First-principles data

[r2SCAN] cubic InAs in F-43m, under (110)[1-10] shear, all other stress components relaxed: distance between the In-As neighbours that the load stretches most (at 17.5% shear strain) = 2.656 Å, distance between the In-As neighbours that the load stretches most (at 21% shear strain) = 2.661 Å, distance between the In-As neighbours that the load stretches most (at 24.5% shear strain) = 2.665 Å, distance between the In-As neighbours that the load stretches most (at 28% shear strain) = 2.671 Å, distance between the In-As neighbours that the load stretches most (at 31.5% shear strain) = 2.676 Å, distance between the In-As neighbours that the load stretches most (at 35% shear strain) = 2.682 Å